{"formula": "LiNiPO4", "sg": "Pnma", "xc": "r2SCAN+rVV10", "calculated density [g/cm³]": 3.96, "energy relative to competing phases [meV per atom]": -17, "atomization energy per atom [eV per atom]": 5.28}
{"formula": "Y8Ni3SnF32", "sg": "C2/m", "xc": "r2SCAN+U", "calculated density [g/cm³]": 4.33, "energy relative to competing phases [meV per atom]": 87}
{"formula": "V2RuN", "sg": "#194", "xc": "r²SCAN", "calculated density [g/cm³]": 8.10, "energy relative to competing phases [meV per atom]": 48, "atomization energy per atom [eV per atom]": 5.91, "Fermi-level density of states [per eV per atom]": 0.57}
{"formula": "Mg2GeSe4", "sg": "#62", "xc": "r2SCAN+rVV10", "calculated density [g/cm³]": 4.38, "energy relative to competing phases [meV per atom]": -21, "atomization energy per atom [eV per atom]": 3.63}
{"formula": "Cs4Ca3Cl10", "sg": "#139", "xc": "r2SCAN+rVV10", "calculated density [g/cm³]": 3.03, "energy relative to competing phases [meV per atom]": 1, "atomization energy per atom [eV per atom]": 3.99}
{"formula": "Ti2Ir6B", "sg": "Fm-3m", "xc": "r²SCAN", "calculated density [g/cm³]": 17.00, "energy relative to competing phases [meV per atom]": 5, "atomization energy per atom [eV per atom]": 7.21, "Fermi-level density of states [per eV per atom]": 0.33}
{"formula": "RuGe53", "sg": "#216", "xc": "r2SCANh", "calculated density [g/cm³]": 5.39, "energy relative to competing phases [meV per atom]": 40}
{"formula": "magnesium carbodiimide", "sg": "#122", "xc": "r²SCAN", "calculated density [g/cm³]": 1.94, "energy relative to competing phases [meV per atom]": 94, "atomization energy per atom [eV per atom]": 5.39}
{"formula": "PbZrO4", "sg": "#88", "xc": "r2SCAN+rVV10", "calculated density [g/cm³]": 8.32, "energy relative to competing phases [meV per atom]": 38, "atomization energy per atom [eV per atom]": 5.79}
{"formula": "In16BiAs15", "sg": "#217", "xc": "r2SCAN+rVV10", "calculated density [g/cm³]": 5.74, "energy relative to competing phases [meV per atom]": 8, "atomization energy per atom [eV per atom]": 3.17}
{"formula": "La5Cu6", "sg": "#65", "xc": "r²SCAN", "calculated density [g/cm³]": 6.80, "energy relative to competing phases [meV per atom]": 17, "atomization energy per atom [eV per atom]": 4.07, "Fermi-level density of states [per eV per atom]": 0.73}
{"formula": "CdI2-type manganese diiodide", "xc": "r2SCAN+rVV10", "calculated density [g/cm³]": 5.12, "energy relative to competing phases [meV per atom]": -313, "atomization energy per atom [eV per atom]": 2.94, "measured": "density 5.01 g/cm³ (CdI2 type, from X-ray lattice parameters, X-ray diffraction), cohesive energy 175 kcal/mol (CdI2 type)"}